{"compound": "Sr(IO3)2", "space_group": "P-3", "method": "r2SCAN+rVV10", "computed band gap Eg [eV]": 4.21}
{"compound": "orthorhombic Cu3VSe4", "space_group": "Pmn2_1", "method": "r2SCAN", "density ρ [g/cm3]": 5.43, "energy above the lowest-energy combination of other phases [meV atom⁻¹]": 85, "atomization energy per atom [eV/atom]": 3.80}
{"compound": "tetragonal NH4GaF4", "space_group": "I4/mcm", "method": "HSE06 with spin-orbit coupling", "valley splitting energy at the top of the valence band with the HSE06 hybrid functional [meV]": 0.000}
{"compound": "orthorhombic SrCdAl", "space_group": "Imma", "system": "wavelength: 300, thickness: 10", "method": "PBE", "chroma in the L*a*b* color space": 10, "solar absorptivity of a planar surface [%]": 30, "daylight transmittance at a film thickness of 10 nm [%]": 35, "hyperbolic bandwidth [eV]": 0.00, "difference in %R between polarizations (λ = 300 nm) [points]": 8}
{"compound": "monoclinic K2Pd(CN)4", "space_group": "P2_1/c", "method": "HSE06", "ΔEf [eV/atom]": -0.14}
{"compound": "tetragonal LaRu2GaGe", "space_group": "I4mm", "method": "PBEsol", "volume [A^3/atom]": 18.3}
{"compound": "tetragonal RaZnPF", "space_group": "P4/nmm", "method": "r2SCAN", "density ρ [g/cm3]": 6.55, "energy above the lowest-energy combination of other phases [meV atom⁻¹]": -15, "atomization energy per atom [eV/atom]": 3.82}
{"compound": "orthorhombic LaNiSn", "space_group": "Pnma", "method": "r2SCAN", "transport spin polarisation Pt (negative for minority spin) [%]": 0.0, "smallest principal value of the plasma frequency tensor [eV]": 2.18, "maximum directional plasma frequency ωp,max [eV]": 2.85, "resistivity–mean free path product [10⁻¹⁶ Ω m²]": 23.0, "ρλ along the best axis [10⁻¹⁶ Ω m²]": 18.8, "ρ0λ along the worst transport axis [10⁻¹⁶ Ω m²]": 31.7}
{"compound": "HfSb2O6", "space_group": "P3", "method": "r2SCAN", "net magnetic moment μ [μB per atom]": 0.00}
{"compound": "orthorhombic ScZr2Se4", "space_group": "Cmmm", "method": "r2SCAN", "solar absorptivity of a planar surface [%]": 49, "negative of the ratio of the real to the imaginary part of the permittivity at 633 nm": 0.08, "R(633 nm) [%]": 27, "visible light transmittance of a 10 nm thick film [%]": 71}
{"compound": "KAlGe2O6", "space_group": "P-31m", "method": "HSE06+D3", "net magnetic moment μ [μB per atom]": 0.00}
{"compound": "orthorhombic SbOBr", "space_group": "Pnma", "method": "r2SCAN+D4", "highest Γ-point phonon frequency without LO–TO splitting [cm^-1]": 598, "position of the strongest Raman peak [cm^-1]": 172, "Raman scattering efficiency of the strongest peak above 50 cm⁻¹ [10⁻⁹ per cm and steradian]": 1699.8, "total Raman dS/dΩ (non-LO modes with ω > 50 cm⁻¹) [10⁻⁹ per cm and steradian]": 6223.2, "contribution of the strongest Raman mode to the total peak area above 50 cm⁻¹ (without longitudinal optical modes) [%]": 27}
{"compound": "tetragonal Mg2Pt2Al", "space_group": "I4/mmm", "method": "r2SCAN", "density ρ [g/cm3]": 9.69, "energy above the lowest-energy combination of other phases [meV atom⁻¹]": 115, "atomization energy per atom [eV/atom]": 4.49, "electronic density of states at the Fermi level N(EF) [per eV per atom]": 0.24}
{"compound": "hexagonal KNbSe2", "space_group": "P6_3/mmc", "method": "r2SCAN+rVV10", "computed Kane energy EP of the lowest direct interband transition [eV]": 2.37, "computed offset of the absorption edge above Eg [eV]": 0.37}
{"compound": "trigonal SnCl3", "space_group": "P31c", "method": "HSE06", "computed minimum direct band gap [eV]": 3.27}
{"compound": "rhombohedral Pb2CdWO6", "space_group": "R-3", "system": "non-spin-polarized", "method": "HSE06", "ΔEf [eV/atom]": -1.51}
{"compound": "rhombohedral CaAgBr3", "space_group": "R-3c", "method": "r2SCAN+rVV10", "volume [A^3/atom]": 30.1}
{"compound": "double perovskite Ba2CdWO6", "method": "a calculation of effective masses (r2SCAN on HSE06's structure, without spin-orbit coupling)", "r²SCAN mean hole effective mass mh* [mₑ]": 0.84, "electron density-of-states effective mass [mₑ]": 3.94, "m*e along the lightest axis [mₑ]": 1.87, "maximum directional electron effective mass [mₑ]": 1.87, "splitting between the lowest and next conduction bands at the conduction band minimum [eV]": 0.92, "hole density-of-states effective mass [mₑ]": 9.14}
{"compound": "triclinic Lu3InZr2F20", "space_group": "P1", "method": "r2SCAN", "density ρ [g/cm3]": 4.42, "atomization energy per atom [eV/atom]": 5.68}
{"compound": "monoclinic Sr2Mg2Rh", "space_group": "P2_1/m", "method": "r2SCAN", "average 700–1350 nm optical absorption per particle volume for a small spherical nanoparticle in water [μm² per μm³]": 7.8, "average 400–700 nm optical absorption per particle volume for a small spherical nanoparticle in water [μm² per μm³]": 36.7}
{"compound": "Zn5Sb2Br4", "space_group": "P31m", "method": "r2SCAN+rVV10", "Fröhlich αe": 0.82, "Fröhlich polaron binding energy for electrons [meV]": 16.4, "Fröhlich hole–LO-phonon coupling constant α": 1.68, "large hole polaron binding energy [meV]": 33.7, "⟨ħω_LO⟩ [meV]": 20, "static dielectric constant used in the polaron calculation": 9.1}
{"compound": "tetragonal Li2Ge2O5", "space_group": "P4/nmm", "method": "r2SCAN", "net magnetic moment μ [μB per atom]": 0.00}
{"compound": "tetragonal SrRu2P2", "space_group": "I4/mmm", "method": "phonons alone in r2SCAN, at 300 K", "r2SCAN electron mean free path at 300 K [nm]": 9.3}
{"compound": "anatase-type IrO2", "method": "linear response in PBEsol", "electron-phonon interaction constant λ": 0.37}